compound  space group  case  method  remark  result
RuSi  Pm-3m  (110) biaxial tension, equal in-plane strains, zero out-of-plane normal stress  r²SCAN  not checked against measurements; run without spin, though a magnetic state lies lower at the highest stress; approximate; only a few wavevectors were tested  ideal strength (true stress, limited by phonon instability) 16.9 GPa; in-plane equibiaxial strain ΔL/L0 at which the lattice first becomes unstable 5.0 %
NiAl  Pm-3m  in shear on (110) along [1-10], other stresses relaxed  r²SCAN  not checked against measurements; approximate; only a few wavevectors were tested  σ_true at first loss of stability (elastic instability) 18.7 GPa; shear strain (engineering) at the first loss of stability 45.6 %
La2O3  P-3m1  A-type structure, [2-1-10] uniaxial tension, remaining stress components relaxed to zero  r²SCAN  not checked against measurements; approximate; only a few wavevectors were tested  ideal strength (true stress, limited by phonon instability) 4.96 GPa; tensile ε_eng at instability onset 6.0 %